Calculated properties

| formula | symmetry | method | average DOS within approximately ±0.4 eV of the Fermi level [states/eV per atom] |
|---|---|---|---|
| ScPt5Si | P4/mmm | DFT (PBEsol) | 0.368 |